Calculated properties

Q: What does HSE06 on r²SCAN+rVV10 geometries give for yttrium and vanadium co-doped ZrO2, antipolar orthorhombic phase (Pbca), at 9.38% and 9.38% of cation sites, respectively (zero stress, one Zr26Y3V3O64 special quasirandom structure (SQS)) (remark: not checked against measurements; the polar phase is strongly distorted)?
A: The E − E_Pca2_1 is 51.4 meV per formula unit.

Q: What does GGA-PBEsol give for HfO2 in the orthorhombic Pbcn structure with 6.25% Y and 6.25% V substitution on the cation sublattice (zero stress, one Hf28Y2V2O64 special quasirandom structure (SQS)) (remark: not checked against measurements)?
A: The E − E_Pca2_1 is 35.1 meV per formula unit.

Task: estimate the HSE06 on r²SCAN+rVV10 geometries result for tetragonal (P42/nmc) Hf0.5Zr0.5O2 with Sc on 6.25% of the cation sites and Cl on 3.12% of the anion sites (stress-free, one quasi-random Hf15Zr15Sc2O62Cl2 cell) (remark: the same calculation in r2SCAN+rVV10 missed its lab check; the tetragonal cell is distorted, and is tetragonal only on average).
Answer: E − E_Pca2_1 35.1 meV per formula unit

Q: What does HSE06 on r²SCAN+rVV10 geometries give for La:Hf0.5Zr0.5O2, monoclinic P21/c, with La on 6.25% of cation sites, compensating V_O on 1.56% and uncompensated V_O on 1.56% of O sites (zero stress, one Hf15Zr15La2O62 special quasirandom structure (SQS)) (remark: not checked against measurements)?
A: The E − E_Pca2_1 is -35.4 meV per formula unit.

Q: What does GGA-PBEsol give for antipolar orthorhombic (Pbca) Hf0.25Zr0.75O2 doped with 3.12 cat.% Ge (zero stress, one Zr24Hf7GeO64 special quasirandom structure (SQS)) (remark: not checked against measurements)?
A: The E − E_Pca2_1 is 0.1 meV per formula unit.

Q: What does r²SCAN give for La-doped m-Hf0.25Zr0.75O2 (P21/c), 6.25 cat% La, with 1.56% compensating O vacancies (zero stress, one Zr23Hf7La2O63 special quasirandom structure (SQS)) (remark: not checked against measurements)?
A: The E − E_Pca2_1 is -26.3 meV per formula unit.

Task: estimate the GGA-PBEsol result for antipolar orthorhombic (Pbca) ZrO2 with La on 6.25% of the cation sites, Sc on 6.25% of the cation sites and compensating vacancies on 3.12% of the O sites (stress-free, one quasi-random Zr28La2Sc2O62 cell) (remark: not checked against measurements; a more distorted form of the stress-free polar phase is lower).
Answer: E − E_Pca2_1 -2.7 meV per formula unit